Simulation summary

Sr₃Pd₂Cu₃ (Cmcm, orthorhombic) was studied in r2SCAN, where its Pd 4d PDOS per atom integrated over occupied states equals 9.7, its Pd 4d-band center vs. EF (occupied states) equals -2.82 eV, its Cu 3d PDOS per atom integrated over occupied states equals 9.9 and its Cu 3d-band center vs. EF (occupied states) equals -2.63 eV. Y₃Cu₂Ga₉ (Immm, orthorhombic) was studied in r2SCAN, where its Ga 4p PDOS per atom integrated over occupied states equals 2.2 and its Ga 4p-band center vs. EF (occupied states) equals -3.72 eV. Ba₂Ag₅Al₄Ge (Amm2, orthorhombic) was studied in r2SCAN, where its Ge 4s PDOS per atom integrated over occupied states equals 1.5, its Ge 4s-band center vs. EF (occupied states) equals -8.43 eV, its Ge 4p PDOS per atom integrated over occupied states equals 3.3 and its Ge 4p-band center vs. EF (occupied states) equals -3.02 eV. Within r2SCAN, Sc₃ZrIn (C2/m, monoclinic) is found to have an In 5p PDOS per atom integrated over occupied states of 2.7 and an In 5p-band center vs. EF (occupied states) of -2.07 eV.